According to DFT (r2SCAN), Si7C in P-4m2, no. 115 (+0.5% isotropic strain within the (001) plane) has a strain energy per atom of 0.564 meV atom⁻¹ and an average in-plane stress (σxx + σyy)/2 (tensile > 0) of 1.041 GPa.
According to DFT (PBEsol), CuNiTi in I4mm, no. 107 has an atomic volume of 12 Å³/atom.
According to r2SCAN+rVV10+SOC, B2Al3P3Sb2 in R3m (remark: doubtful: it includes the strain energy of another functional's geometry) has a formation enthalpy of -0.1 eV/atom.
According to r2SCAN+D3(BJ), Pt2TiS2Se4 in P3m1, no. 156 has an atomic volume of 21 Å³/atom.